DFT results

We ran PBEsol ΔSCF on r²SCAN+rVV10 geometries on a surface Ti atom (bonded to 5 N and H, and to Si of the adsorbate; 0.1 Å below the adsorbate-free surface's top heavy atom) beside the adsorbed product of the step Si2H6 → SiH3* + SiH3* on pristine TiN(100) (coverage = 0.86/nm2) (remark: its lab check passed, but had no case like this; the product may have lower forms) and found that its Ti 2p3/2 binding energy shift relative to the substrate peak is 0.07 eV.
We ran r²SCAN ΔSCF on r²SCAN+rVV10 geometries on a surface Ti atom (bonded to 6 O; 1.5 Å below the adsorbate-free surface's top heavy atom) beside intact adsorbed ClF3 on surface-hydroxylated anatase TiO2(001) (4.7 OH_t/nm²) (coverage = 0.78/nm2) (remark: its lab check passed, but had no case like this; the real surface's full reconstruction is left out; partly dissociated, with a bond stretched by over 18%; less sure for a transition metal in a compound) and found that its Ti 2p3/2 binding energy shift relative to the substrate peak is -0.04 eV, its Ti 2p3/2 core-level shift excluding final-state screening, relative to the same line of the substrate is -0.32 eV and its final-state relaxation term in BE(Ti 2p3/2) − BE(substrate Ti 2p3/2) is 0.28 eV.